Simulation summary

We ran DFT (r2SCAN) on Hf2CAs in R3m, #160 and found that its formation energy is -1.1 eV per atom.
When Zn3Se2Te in Imm2, #44 is calculated with DFT-PBEsol, the formation energy is -0.6 eV per atom.